DFT results

WMnFeAl(110) slab [F-43m], 6.2 Å thick film | MACE-MPA-0 (machine-learned potential) | surface energy per unit area 2.28 J m⁻²
Y3RhPd2InSn2 [Amm2], (010) surface, 13.3 Å film | DFT-PBEsol | surface energy per unit area 1.43 J m⁻²